First-principles data

r2SCAN molecular dynamics gives the recoil ejection of SiHCl2 from the surface of Si(100)-(2×1), with one H on each dimer atom, then modified (added HCl: 2.5 per nm²) (kick along the outward normal to the group SiHCl2 as a whole, which has 1 Si-Si bond to the surface and whose Si lies 1.08 Å below the highest atom, 1.18 nm² cell at 0 K, one trajectory after a recoil of 4.356 eV) an atomic-sphere magnetic moment of the SiHCl2 group at t = 18.39 fs of 0.00 μB, an atomic-sphere magnetic moment of the SiHCl2 group at t = 38.19 fs of 0.00 μB, an atomic-sphere magnetic moment of the SiHCl2 group at t = 62.39 fs of 0.00 μB, an atomic-sphere magnetic moment of the SiHCl2 group at t = 95.39 fs of 0.00 μB and an atomic-sphere magnetic moment of the SiHCl2 group at t = 152.59 fs of 0.38 μB.